Ca4YSe5 (calcium yttrium selenide) [I4/m, #87]
functional: DFT-HSE06
density of states within about 0.4 eV of the Fermi level: 0.220 states/eV per atom

A15 Nb3Ge [Pm-3n], Li substituting for Nb, 1 in 24
functional: HISS
density of states within about 0.4 eV of the Fermi level: 0.654 states/eV per atom

intermetallic Ru2SnPb3 [Fmm2, #42]
functional: r2SCAN+rVV10
density of states within about 0.4 eV of the Fermi level: 0.743 states/eV per atom
energy of mixing from RuSn2 and RuPb2 in the I4/mcm structure: 13.45 meV/atom

Pt2Cu5Ge (platinum copper germanide) [Pbam, #55], V_{Ge}⁰ center, supercell size: 32 atoms
functional: r2SCAN+SOC
density of states within about 0.4 eV of the Fermi level: 0.295 states/eV per atom

Ca2YAu3 [Cmmm]
functional: DFT (LDA)
density of states within about 0.4 eV of the Fermi level: 0.607 states/eV per atom

intermetallic Mg12Sc [I4/mmm, #139], Zn_{Mg} center (10-fold site), 8.33% Zn substitution
functional: TASK
density of states within about 0.4 eV of the Fermi level: 0.360 states/eV per atom

TaNiSi (tantalum nickel silicide) [F-43m, #216]
functional: SCAN
density of states within about 0.4 eV of the Fermi level: 0.698 states/eV per atom

La4IrSe2S [P2/m, #10], Te_{Se} center (site 2 of 2), 1/8 substitution
functional: r2SCAN+SOC
density of states within about 0.4 eV of the Fermi level: 0.652 states/eV per atom

intermetallic YRuGa3 [Pm-3m, #221], In_{Ga} center (10-fold site), 1/18 substitution
functional: DFT-r2SCAN
density of states within about 0.4 eV of the Fermi level: 0.395 states/eV per atom

intermetallic Sc4RhZnGa2 [R-3m, #166]
functional: r2SCAN-L
density of states within about 0.4 eV of the Fermi level: 0.542 states/eV per atom

Y2HfPt3Si4 (yttrium hafnium platinum silicide) [P-4m2, #115], Au_{Pt} center (8-fold site), 1/9 substitution
functional: DFT-HSE06
density of states within about 0.4 eV of the Fermi level: 0.237 states/eV per atom

Ni3Ti-type TiPt3, Au_{Pt} center (site 1 of 2), 8.33% Au substitution
functional: HISS
density of states within about 0.4 eV of the Fermi level: 0.282 states/eV per atom